Computed values

formula; symmetry; case; measured; functional; remark; result
NbAlO4; Pbcn; -; -; revPBE; doubtful: it includes the strain energy of another functional's geometry; ΔE_f -2.6 eV atom⁻¹
wurtzite InN; P63mc; (11-20) surface, 8.8 Å film; -; PET-MAD-S 1.6 (machine-learned potential); -; surface energy 1.5 J/m^2
Al3InSc2N6; P31m; -; -; PBEsol; -; compression modulus 165 GPa
GaInNAs(11-20) slab; P3m1; 5.7 Å film; -; PBE+D3(BJ); -; electron affinity 4.7 eV
fcc Cu(1 1 0) slab; -; 9.0 Å film; Cu (Fm-3m): mean surface energy = 1.67 J/m² (near melting point); PBE; -; surface energy 1.5 J/m^2
AlBN2; P3m1; point defect C_N (next to 1 Al and 3 B), under -1% of biaxial strain in the (0001) plane, 25% C; -; PBEsol; -; "a-axis lattice constant 2.823 angstrom; lattice constant c 4.822 angstrom; average of the 4 shortest interatomic distances from the doping site 1.815 angstrom; atomic volume change ΔΩ/Ω_0 2.983 %"
AlYO3; Imma; -; AlYO3 (perovskite, Pnma): formation enthalpy = -1813.4 kJ/mol, or -3.7589 eV/atom (298 K); optB86b-vdW; doubtful: it includes the strain energy of another functional's geometry; ΔE_f -3.6 eV atom⁻¹
GeSi2N4; I-42d; -; -; LDA; -; ΔE_f -1.1 eV atom⁻¹